{"formula": "Im-3m cesium(110) deposited on P6_3/mmc molybdenum ditelluride (0001)", "xc": "r2SCAN+rVV10", "shortest interfacial contact distance [Å]": 3.73, "interfacial dipole energy [eV]": -2.03}